[SbF₆]⁻(aq), S = 0 state in an octahedral environment | B3LYP-D4/C-PCM with 12 explicit outer waters | Sb–F bond length (avg.): 1.931 Å | number of hydrogen bonds donated to outer-sphere water molecules: 0.00 | number of hydrogen bonds accepted from outer-sphere water molecules: 4